Calculated properties

formula & symmetry & system & theory & result \\
\hline
Ga3BO6 & Pnma & - & HSE06 & calculated Eg 4.9 eV \\
B2 Os5 Si1 Ta2 & P4/mbm & gap: HSE06 & r2SCAN, with independent particles & thickness for OD 3 at 193 nm 41 nm; real part of the film's complex refractive index at 193 nm 2.24; Im(ñ) of the film at 193 nm 2.51 \\